First-principles data

When the initial uptake of tetrakis(dimethylamido)zirconium after the inhibitor bis(dimethylamino)dimethylsilane (100 Pa; a full layer wherever it stays) on bare Cu(111) versus hydroxylated monoclinic ZrO2(-111), with 4.5 bridging OH per nm² (precursor at 10 Pa) is calculated with transition-state theory on optB88-vdW//r2SCAN+rVV10 (no better than guessing on published processes) (remark: r2SCAN+rVV10 missed its lab check on sticking probabilities; first steps on ideal surfaces, not a film's selectivity; this approach missed its lab check on selectivity; uptake on Cu(111) may be too high; uptake on ZrO2 may be too low), the log10 of the uptake rate on Cu(111) over that on ZrO2 (150 °C) is 51.3 and the log10 of the uptake rate on Cu(111) over that on ZrO2 (250 °C) is 43.8.